[DFT (r2SCAN)] Ca2AlVO6 [C2/m] (remark: without LO-TO splitting): top zone-centre optical mode = 840 cm^-1
[DFT (r2SCAN)] TaRuP [Pnma]: rms vibrational amplitude of P in the a direction at 298 K = 0.060 angstrom, √⟨u_b²⟩ of P at 298 K = 0.057 angstrom, u_rms of P along c at 298 K = 0.059 angstrom
[DFT (r2SCAN)] Ti3SiO [Cmcm]: ρ (I ∥ a) at 300 K = 28 uOhm cm, electrical resistivity along the b axis at 300 K = 57 uOhm cm, c-axis resistivity at 300 K = 22 uOhm cm
[r2SCAN+rVV10] BiBr3 [C2/m]: ΔE_hull = 0.0 meV/atom, cohesion energy = 2.56 eV/atom, ρ_calc = 5.28 g/cm³, formation energy E_f calculated with spin–orbit coupling (SOC) = -0.720 eV/atom; vs experimental value: BiBr3 (P21/c): cohesive energy = 1.96 eV per atom (heats of formation), density = 5.6 g/cm³ (printed as specific gravity), formation enthalpy = -276.1 kJ/mol (298 K)
[DFT (r2SCAN)] Ba2GeO4 [P21/c]: static dielectric constant ε_0 = 16.6
[r2SCAN+rVV10] Ba4GeI4 [C2/m], 300 K: frequency below which phonons contribute 50% of κ_L = 21 cm^-1, frequency below which phonons contribute 90% of κ_L = 76 cm^-1
[DFT (r2SCAN)] CdZn4Se5 [I-4m2], at 300 K: frequency below which phonons contribute 50% of κ_L = 37 cm^-1, frequency below which phonons contribute 90% of κ_L = 95 cm^-1
[r2SCAN with spin–orbit coupling] Ag2HgGeTeS3 [Cm], conduction-band electrons (remark: The undoped crystal's own electrons and holes change the coefficient by 10 μV/K or more up to 10¹⁸ per cm³ at 600 K and up to 10¹⁹ at 900 K, and the second set's often at heavier doping and lower temperature too. Those values hang on the gap, and on giving electrons and holes the same relaxation time. r2SCAN usually makes a gap too narrow. HSE06 gives these bands a gap of 0.80 eV): Seebeck coefficient at 300 K and a carrier concentration of 1e+18 cm⁻³ = -228 μV K⁻¹, Seebeck coefficient at 300 K and a carrier concentration of 1e+19 cm⁻³ = -82 μV K⁻¹, Seebeck coefficient at 300 K and a carrier concentration of 1e+20 cm⁻³ = -27 μV K⁻¹